DFT results

PaAsTe (space group No. 139) was studied in r2SCAN+rVV10, where its net moment equals 0.00 μB/atom.

GaTiTe (space group No. 139) was studied in r2SCAN, where its shear modulus equals 56 GPa and its Young's modulus equals 139 GPa.